Calculations on Ce2Ru2Pb (Cmmm) with r2SCAN yield an electrons per atom (filled shells, Pb 6s) of 1.5, a band centre from the Fermi level (filled shells, Pb 6s) of -8.81 eV, an electrons per atom (filled shells, Pb 6p) of 2.5 and a band centre from the Fermi level (filled shells, Pb 6p) of -2.15 eV.
Calculations on KTiSn2Cl8 (P2/m) with r2SCAN+U+rVV10 yield an electrons per atom (filled shells, Sn 5p) of 1.3, an electrons per atom (filled shells, Cl 3p) of 5.5 and a band centre from the valence band top (filled shells, Cl 3p) of -2.97 eV.
Calculations on TiFePt6 (P4/mmm) with r2SCAN yield an electrons per atom (filled shells, Ti 3d) of 2.8, a band centre from the Fermi level (filled shells, Ti 3d) of -3.16 eV, an electrons per atom (filled shells, Fe 3d) of 6.3, a band centre from the Fermi level (filled shells, Fe 3d) of -4.37 eV, an electrons per atom (filled shells, Pt 5d) of 9.0 and a band centre from the Fermi level (filled shells, Pt 5d) of -3.80 eV.
Calculations on Cm(HF)(BF4)2F (P2_1/m) with r2SCAN yield an electrons per atom (filled shells, H 1s) of 0.3, a band centre from the valence band top (filled shells, H 1s) of -7.39 eV, an electrons per atom (filled shells, F 2p) of 5.5 and a band centre from the valence band top (filled shells, F 2p) of -3.67 eV.
With r2SCAN, we obtain for Y3Ge2 (P4/mbm) an electrons per atom (filled shells, Y 4d) of 2.0, a band centre from the Fermi level (filled shells, Y 4d) of -1.80 eV, an electrons per atom (filled shells, Ge 4s) of 1.3, a band centre from the Fermi level (filled shells, Ge 4s) of -8.55 eV, an electrons per atom (filled shells, Ge 4p) of 3.1 and a band centre from the Fermi level (filled shells, Ge 4p) of -2.42 eV.
With r2SCAN+rVV10, we obtain for PtSnBi3 (C2/m) an electrons per atom (filled shells, Pt 5d) of 9.0, a band centre from the Fermi level (filled shells, Pt 5d) of -3.80 eV, an electrons per atom (filled shells, Sn 5s) of 1.7, a band centre from the Fermi level (filled shells, Sn 5s) of -6.85 eV, an electrons per atom (filled shells, Sn 5p) of 2.3 and a band centre from the Fermi level (filled shells, Sn 5p) of -3.19 eV.
With r2SCAN, we obtain for LaNi3Cu9 (C2/m) an electrons per atom (filled shells, Cu 3d) of 9.8 and a band centre from the Fermi level (filled shells, Cu 3d) of -3.07 eV.
Calculations on Pd3PtS4 (P4_2/m) with r2SCAN yield an electrons per atom (filled shells, Pd 4d) of 8.9, a band centre from the valence band top (filled shells, Pd 4d) of -2.63 eV, an electrons per atom (filled shells, Pt 5d) of 8.6, a band centre from the valence band top (filled shells, Pt 5d) of -2.84 eV, an electrons per atom (filled shells, S 3p) of 4.4 and a band centre from the valence band top (filled shells, S 3p) of -4.07 eV.